## HCO on Mo(110) with 6.2 preadsorbed Br atoms per nm², A = 1.12 nm²
rev-vdW-DF2 results
closest C(ads)–Mo(surf) contact: 2.13 Å
closest O(ads)–Mo(surf) contact: 2.13 Å
r(C–H) within the adsorbate: 1.10 Å
r(C–O) within the adsorbate: 1.41 Å